Calculated properties

At the r2SCAN+rVV10 level, tetragonal Pd2Th2P (space group I4/mmm) shows a current spin polarisation (positive for majority spin) of 0.0 %, an RMS Fermi velocity vF,rms of 4.91 10⁵ m/s, a minimum plasma frequency over all directions of 1.30 eV, a ρ0λ of 21.4 10⁻¹⁶ Ω m², a resistivity times electron mean free path along the axis where the product is smallest of 15.2 10⁻¹⁶ Ω m² and a ρ0λ along the worst transport axis of 124.8 10⁻¹⁶ Ω m².
At the r2SCAN level, rhombohedral NbTiO2 (space group R-3m) shows a current spin polarisation (positive for majority spin) of -15 %, a minimum plasma frequency over all directions of 2.96 eV, a ħω_p (largest principal component) of 3.41 eV, a ρ0λ of 17.4 10⁻¹⁶ Ω m², a resistivity times electron mean free path along the axis where the product is smallest of 14.6 10⁻¹⁶ Ω m² and a ρ0λ along the worst transport axis of 19.3 10⁻¹⁶ Ω m².
According to r2SCAN, rhombohedral NbTi6Zr (space group R3m) has a current spin polarisation (positive for majority spin) of 0.0 %, a minimum plasma frequency over all directions of 3.08 eV, a ħω_p (largest principal component) of 3.15 eV, a ρ0λ of 13.2 10⁻¹⁶ Ω m², a resistivity times electron mean free path along the axis where the product is smallest of 13.1 10⁻¹⁶ Ω m² and a ρ0λ along the worst transport axis of 13.2 10⁻¹⁶ Ω m².
At the r2SCAN+rVV10 level, rhombohedral Cu4NaP2 (space group R-3m) shows a current spin polarisation (positive for majority spin) of 0.0 %, an RMS Fermi velocity vF,rms of 6.96 10⁵ m/s, a minimum plasma frequency over all directions of 0.33 eV, a ρ0λ of 19.4 10⁻¹⁶ Ω m², a resistivity times electron mean free path along the axis where the product is smallest of 13.0 10⁻¹⁶ Ω m² and a ħω_p (largest principal component) of 5.28 eV.
At the r2SCAN+rVV10 level, In2MoS2 (space group P3m1) shows a current spin polarisation (positive for majority spin) of 0.0 %, an RMS Fermi velocity vF,rms of 11.36 10⁵ m/s, a minimum plasma frequency over all directions of 0.32 eV, a ρ0λ of 22.2 10⁻¹⁶ Ω m², a resistivity times electron mean free path along the axis where the product is smallest of 14.9 10⁻¹⁶ Ω m² and a ħω_p (largest principal component) of 6.47 eV.
According to PBEsol, monoclinic IrThY2Br3 (space group P21/m) has a current spin polarisation (positive for majority spin) of 0.0 % and a plasma frequency anisotropy ωp,max/ωp,mid of 2.4.
According to r2SCAN+rVV10, AgBi6S9 (space group C2/m) has a current spin polarisation (positive for majority spin) of 0.0 %, an RMS Fermi velocity vF,rms of 4.70 10⁵ m/s, a minimum plasma frequency over all directions of 0.59 eV, a ρ0λ of 47.1 10⁻¹⁶ Ω m², a resistivity times electron mean free path along the axis where the product is smallest of 28.2 10⁻¹⁶ Ω m² and a ρ0λ along the worst transport axis of 405.0 10⁻¹⁶ Ω m².
At the r2SCAN level, rhombohedral Ga2Ca2Te (space group R-3m) shows a current spin polarisation (positive for majority spin) of 0.0 %, a minimum plasma frequency over all directions of 1.51 eV, a ħω_p (largest principal component) of 2.74 eV, a ρ0λ of 47.3 10⁻¹⁶ Ω m², a resistivity times electron mean free path along the axis where the product is smallest of 38.2 10⁻¹⁶ Ω m² and a ρ0λ along the worst transport axis of 89.9 10⁻¹⁶ Ω m².
At the r2SCAN+D4 level, rhombohedral Ta2BiSe4 (space group R-3m) shows a current spin polarisation (positive for majority spin) of 0.0 %, an RMS Fermi velocity vF,rms of 5.02 10⁵ m/s, a minimum plasma frequency over all directions of 2.54 eV, a ħω_p (largest principal component) of 3.92 eV, a ρ0λ of 21.7 10⁻¹⁶ Ω m² and a resistivity times electron mean free path along the axis where the product is smallest of 16.8 10⁻¹⁶ Ω m².
According to r2SCAN, trigonal Re2V (space group P-3m1) has a current spin polarisation (positive for majority spin) of 0.0 %, a minimum plasma frequency over all directions of 7.38 eV, a ħω_p (largest principal component) of 7.79 eV, an average ρλ product of 6.0 10⁻¹⁶ Ω m², a resistivity times electron mean free path along the axis where the product is smallest of 5.8 10⁻¹⁶ Ω m² and a ρ0λ along the worst transport axis of 6.5 10⁻¹⁶ Ω m².
At the r2SCAN level, orthorhombic Cu2Ca (space group Imma) shows a current spin polarisation (positive for majority spin) of 0.0 %, a minimum plasma frequency over all directions of 4.58 eV, a ħω_p (largest principal component) of 5.62 eV, a ρ0λ of 14.1 10⁻¹⁶ Ω m², a resistivity times electron mean free path along the axis where the product is smallest of 11.4 10⁻¹⁶ Ω m² and a ρ0λ along the worst transport axis of 17.5 10⁻¹⁶ Ω m².
According to r2SCAN, orthorhombic IrBa2B (space group Cmce) has a current spin polarisation (positive for majority spin) of 0.0 %, a minimum plasma frequency over all directions of 1.25 eV, a ħω_p (largest principal component) of 2.32 eV, a ρ0λ of 37.2 10⁻¹⁶ Ω m², a resistivity times electron mean free path along the axis where the product is smallest of 29.1 10⁻¹⁶ Ω m² and a ρ0λ along the worst transport axis of 63.7 10⁻¹⁶ Ω m².
According to r2SCAN+rVV10, monoclinic Y3LuC4Cl4 (space group Cm) has a current spin polarisation (positive for majority spin) of 0.0 %, an RMS Fermi velocity vF,rms of 7.20 10⁵ m/s, a minimum plasma frequency over all directions of 0.22 eV, a ρ0λ of 24.0 10⁻¹⁶ Ω m², a resistivity times electron mean free path along the axis where the product is smallest of 12.6 10⁻¹⁶ Ω m² and a ħω_p (largest principal component) of 5.61 eV.
According to r2SCAN, rhombohedral Sc3B4 (space group R-3m) has a current spin polarisation (positive for majority spin) of 0.0 %.
At the r2SCAN+rVV10 level, hexagonal Pt6NdB2 (space group P6/mmm) shows a current spin polarisation (positive for majority spin) of 0.0 %, an RMS Fermi velocity vF,rms of 7.91 10⁵ m/s, a minimum plasma frequency over all directions of 5.24 eV, a ρ0λ of 13.5 10⁻¹⁶ Ω m², a resistivity times electron mean free path along the axis where the product is smallest of 13.3 10⁻¹⁶ Ω m² and a ρ0λ along the worst transport axis of 13.6 10⁻¹⁶ Ω m².
According to r2SCAN+rVV10, hexagonal Nb3CP2 (space group P63/mmc) has a current spin polarisation (positive for majority spin) of 0.0 %, an RMS Fermi velocity vF,rms of 5.34 10⁵ m/s, a minimum plasma frequency over all directions of 3.64 eV, a ρ0λ of 19.5 10⁻¹⁶ Ω m², a resistivity times electron mean free path along the axis where the product is smallest of 18.5 10⁻¹⁶ Ω m² and a ρ0λ along the worst transport axis of 21.7 10⁻¹⁶ Ω m².
According to r2SCAN+rVV10, MoPo2Se2 (space group P-6m2) has a current spin polarisation (positive for majority spin) of 0.0 %, an RMS Fermi velocity vF,rms of 11.47 10⁵ m/s, a minimum plasma frequency over all directions of 0.67 eV, a ρ0λ of 15.4 10⁻¹⁶ Ω m², a resistivity times electron mean free path along the axis where the product is smallest of 10.3 10⁻¹⁶ Ω m² and a ρ0λ along the worst transport axis of 570.6 10⁻¹⁶ Ω m².
At the r2SCAN level, rhombohedral HfH (space group R3m) shows a current spin polarisation (positive for majority spin) of 0.0 %, a minimum plasma frequency over all directions of 1.17 eV, a ħω_p (largest principal component) of 3.72 eV, a ρ0λ of 21.6 10⁻¹⁶ Ω m², a resistivity times electron mean free path along the axis where the product is smallest of 15.3 10⁻¹⁶ Ω m² and a ρ0λ along the worst transport axis of 128.1 10⁻¹⁶ Ω m².
According to r2SCAN, hexagonal Hg2Ca (space group P6/mmm) has a current spin polarisation (positive for majority spin) of 0.0 %, a minimum plasma frequency over all directions of 4.70 eV, a ħω_p (largest principal component) of 5.71 eV, a ρ0λ of 16.3 10⁻¹⁶ Ω m², a resistivity times electron mean free path along the axis where the product is smallest of 14.0 10⁻¹⁶ Ω m² and a ρ0λ along the worst transport axis of 17.7 10⁻¹⁶ Ω m².
At the r2SCAN level, orthorhombic Ni2CaSi (space group Pnma) shows a current spin polarisation (positive for majority spin) of 0.0 %, a minimum plasma frequency over all directions of 2.38 eV, a ħω_p (largest principal component) of 3.71 eV, a ρ0λ of 18.9 10⁻¹⁶ Ω m², a resistivity times electron mean free path along the axis where the product is smallest of 12.5 10⁻¹⁶ Ω m² and a ρ0λ along the worst transport axis of 27.4 10⁻¹⁶ Ω m².
According to r2SCAN+rVV10, monoclinic Ho2Sb5 (space group P21/m) has a current spin polarisation (positive for majority spin) of 0.0 %, an RMS Fermi velocity vF,rms of 3.65 10⁵ m/s, a minimum plasma frequency over all directions of 0.90 eV, a ρ0λ of 63.5 10⁻¹⁶ Ω m², a resistivity times electron mean free path along the axis where the product is smallest of 44.6 10⁻¹⁶ Ω m² and a ρ0λ along the worst transport axis of 178.6 10⁻¹⁶ Ω m².
According to r2SCAN, trigonal Zn3LuNa2Ge3 (space group P3m1) has a current spin polarisation (positive for majority spin) of 0.0 %, a minimum plasma frequency over all directions of 3.00 eV, a ħω_p (largest principal component) of 3.48 eV, a ρ0λ of 27.6 10⁻¹⁶ Ω m², a resistivity times electron mean free path along the axis where the product is smallest of 26.6 10⁻¹⁶ Ω m² and a ρ0λ along the worst transport axis of 30.0 10⁻¹⁶ Ω m².
According to r2SCAN+rVV10, orthorhombic NiLi2NaGe3 (space group Cmcm) has a current spin polarisation (positive for majority spin) of 0.0 %, an RMS Fermi velocity vF,rms of 5.19 10⁵ m/s, a minimum plasma frequency over all directions of 1.33 eV, a ρ0λ of 30.0 10⁻¹⁶ Ω m², a resistivity times electron mean free path along the axis where the product is smallest of 11.8 10⁻¹⁶ Ω m² and a ρ0λ along the worst transport axis of 151.0 10⁻¹⁶ Ω m².
According to r2SCAN, monoclinic Al4W (space group Cm) has a current spin polarisation (positive for majority spin) of 0.0 %, a minimum plasma frequency over all directions of 1.32 eV, a ħω_p (largest principal component) of 3.02 eV, a ρ0λ of 34.5 10⁻¹⁶ Ω m², a resistivity times electron mean free path along the axis where the product is smallest of 20.3 10⁻¹⁶ Ω m² and a ρ0λ along the worst transport axis of 73.9 10⁻¹⁶ Ω m².
At the r2SCAN+rVV10 level, monoclinic TaNi2Te3 (space group P21/m) shows a current spin polarisation (positive for majority spin) of 0.0 %, an RMS Fermi velocity vF,rms of 2.99 10⁵ m/s, a minimum plasma frequency over all directions of 0.65 eV, a ρ0λ of 42.9 10⁻¹⁶ Ω m², a resistivity times electron mean free path along the axis where the product is smallest of 18.1 10⁻¹⁶ Ω m² and a ρ0λ along the worst transport axis of 278.8 10⁻¹⁶ Ω m².
At the r2SCAN level, GaMo2C MAX phase (space group P63/mmc) shows a current spin polarisation (positive for majority spin) of 0.0 %, a minimum plasma frequency over all directions of 3.82 eV, a ħω_p (largest principal component) of 5.85 eV, a ρ0λ of 9.3 10⁻¹⁶ Ω m², a resistivity times electron mean free path along the axis where the product is smallest of 7.7 10⁻¹⁶ Ω m² and a ρ0λ along the worst transport axis of 16.2 10⁻¹⁶ Ω m².
At the r2SCAN+rVV10 level, tetragonal Pd4S (space group P-421c) shows a current spin polarisation (positive for majority spin) of 0.0 %, an RMS Fermi velocity vF,rms of 2.89 10⁵ m/s, a minimum plasma frequency over all directions of 2.12 eV, a ρ0λ of 21.5 10⁻¹⁶ Ω m², a resistivity times electron mean free path along the axis where the product is smallest of 18.3 10⁻¹⁶ Ω m² and a ρ0λ along the worst transport axis of 33.3 10⁻¹⁶ Ω m².
At the r2SCAN level, trigonal Pt2LuTe6 (space group P-3m1) shows a current spin polarisation (positive for majority spin) of 0.0 %.
According to r2SCAN+rVV10, hexagonal La3Ca2Ge3 (space group P63/mcm) has a current spin polarisation (positive for majority spin) of 35 %, an RMS Fermi velocity vF,rms of 3.38 10⁵ m/s, a minimum plasma frequency over all directions of 1.17 eV, a ρ0λ of 116.9 10⁻¹⁶ Ω m², a resistivity times electron mean free path along the axis where the product is smallest of 112.4 10⁻¹⁶ Ω m² and a ρ0λ along the worst transport axis of 119.2 10⁻¹⁶ Ω m².
According to r2SCAN, tetragonal Pt2Sc5Sb (space group I4/mcm) has a current spin polarisation (positive for majority spin) of 0.0 %, a minimum plasma frequency over all directions of 1.29 eV, a ħω_p (largest principal component) of 1.91 eV, a ρ0λ of 43.1 10⁻¹⁶ Ω m², a resistivity times electron mean free path along the axis where the product is smallest of 30.0 10⁻¹⁶ Ω m² and a ρ0λ along the worst transport axis of 55.2 10⁻¹⁶ Ω m².
At the r2SCAN level, hexagonal GaZr3 (space group P63/mmc) shows a current spin polarisation (positive for majority spin) of 0.0 %, a minimum plasma frequency over all directions of 2.15 eV, a ħω_p (largest principal component) of 3.37 eV, a ρ0λ of 24.1 10⁻¹⁶ Ω m², a resistivity times electron mean free path along the axis where the product is smallest of 18.1 10⁻¹⁶ Ω m² and a ρ0λ along the worst transport axis of 29.0 10⁻¹⁶ Ω m².
At the r2SCAN+rVV10 level, Ga2Ti7O6 (space group C2/m) shows a current spin polarisation (positive for majority spin) of 0.0 %, an RMS Fermi velocity vF,rms of 2.25 10⁵ m/s, a minimum plasma frequency over all directions of 1.06 eV, a ρ0λ of 31.5 10⁻¹⁶ Ω m², a resistivity times electron mean free path along the axis where the product is smallest of 18.8 10⁻¹⁶ Ω m² and a ρ0λ along the worst transport axis of 87.8 10⁻¹⁶ Ω m².